Calculated properties

ωB97M-V//ωB97X-D3(BJ) predicts that the gas-phase dissociative electron attachment e⁻ + BH(tBu)2 → BH(tBu)⁻ + tBu (remark: not checked against measurements; a ground state's spin is unsure) has a thermodynamic threshold energy at 0 K of 3.74 eV. PBE0-D3(BJ)//ωB97X-D3(BJ) predicts that the gas-phase ion-pair formation e⁻ + ScH(NEtMe)2 → ScH(NEtMe)⁻ (rearranged) + NEtMe⁺ (rearranged) + e⁻ (remark: not checked against measurements) has a thermodynamic threshold energy at 0 K of 8.37 eV. CCSD(T)//ωB97X-D3(BJ) gives the gas-phase dissociative ionization e⁻ + CuCl(PMe3) → Cu(PMe3)⁺ + Cl + 2 e⁻ (remark: not checked against measurements) a thermodynamic threshold energy at 0 K of 10.37 eV. B2GP-PLYP-D3(BJ)//ωB97X-D3(BJ) predicts that Cl⁺ fragment ion production via e⁻ + YCl2(NiPr2) → YCl(NiPr2) + Cl⁺ + 2e⁻ in the gas phase (remark: not checked against measurements) has a thermodynamic threshold energy at 0 K of 18.38 eV.